r2SCAN run on MgTi3Ni2B4 (space group No. 47) finished: magnetization M = 0.0 μB per atom
HSE06 run on NaPS3 (space group No. 148) finished: magnetization M = 0.0 μB per atom